Computed values

Crystal & Symmetry & System & Method & Remark & Result \\
\hline
L12 NbRu3 & Pm-3m & -0.8% biaxial strain in the (001) plane & CHGNet 0.3.0 (machine-learned potential) & - & elastic strain energy 0.001 meV/atom; average in-plane stress (tensile positive) -0.054 GPa \\
rhombohedral ordered Hf₀.₆Zr₀.₄N & R3̄m & biaxially strained by -1.5% in the (0001) plane, cell otherwise fixed & PBE & doubtful & elastic strain energy 10.66 meV/atom \\
rhombohedral PtCu₄ intermetallic & R3̄m & biaxially strained by +1.5% in the (0001) plane, cell otherwise fixed & MEAM (force field) & - & elastic strain energy 6.889 meV/atom; average in-plane stress (tensile positive) 5.506 GPa \\
cobalt niobium sulfide (CoNbS₄) & - & 2D form, uniaxial strain εxx = +1%, x ∥ shortest lattice vector & PBE & - & elastic strain energy 0.745 meV/atom; uniaxial stress (tension positive) 0.933 N/m \\
hexagonal ordered W₀.₅Mo₀.₅Se₂ & P6̄m2 & biaxially strained by +2.4% in the (0001) plane, cell otherwise fixed & PBE+D3(BJ) & - & elastic strain energy 15.32 meV/atom; average in-plane stress (tensile positive) 5.040 GPa \\
villiaumite (sodium fluoride) & - & (111) biaxial strain, ε = +0.75% & PET-OMat-S (machine-learned potential) & - & elastic strain energy 0.382 meV/atom; average in-plane stress (tensile positive) 0.642 GPa \\
orthorhombic boron nitride & Fmm2 & (010) biaxial strain, ε = -1.5% & rev-vdW-DF2 & - & elastic strain energy 14.34 meV/atom; average in-plane stress (tensile positive) -17.42 GPa \\
cubic dicobalt phosphide & Fm3̄m & biaxially strained by +2.25% in the (001) plane, cell otherwise fixed & PET-OMat-S (machine-learned potential) & - & elastic strain energy 18.91 meV/atom; average in-plane stress (tensile positive) 10.96 GPa \\
Pb5STe4 & I4/mmm & +1% biaxial strain in the (001) plane & GFN1-xTB (tight binding) & - & elastic strain energy 4.516 meV/atom; average in-plane stress (tensile positive) 2.498 GPa \\
orthorhombic ordered InTe₀.₅S₀.₅ & Fmmm & (001) biaxial strain, ε = +1% & rSCAN & - & elastic strain energy 0.968 meV/atom; average in-plane stress (tensile positive) 0.524 GPa \\
monoclinic Co₁₀Pd₅Ni intermetallic & Pm & uniaxial strain ∥ [001]: +1% & EAM (force field) & - & elastic strain energy 0.728 meV/atom; axial stress under uniaxial loading (tensile positive) 1.879 GPa \\
orthorhombic platinum silicide & Pnma & (010) biaxial strain, ε = -2.25% & r2SCAN & doubtful & elastic strain energy 12.52 meV/atom \\
rhombohedral ordered Sn₀.₁₂₅Si₀.₈₇₅ & R3m & (0001) biaxial strain, ε = -2% & PBE & - & elastic strain energy 9.609 meV/atom; average in-plane stress (tensile positive) -3.560 GPa \\
CsRbZrCl6 & F-43m & +0.8% uniaxial strain along [110] & PBE & - & elastic strain energy 0.009 meV/atom; axial stress under uniaxial loading (tensile positive) 0.090 GPa \\
ZrO2 & Pca21 & +2% biaxial strain in the (001) plane & PET-MAD-S 1.6 (machine-learned potential) & - & elastic strain energy 11.63 meV/atom; average in-plane stress (tensile positive) 7.739 GPa \\
cubic hafnium cobalt germanide (Hf₄Co₇Ge₆) & Im3̄m & +1.5% shear deformation between [110] and [001] & SevenNet-l3i5 (machine-learned potential) & - & elastic strain energy 0.574 meV/atom; tangential stress 0.864 GPa \\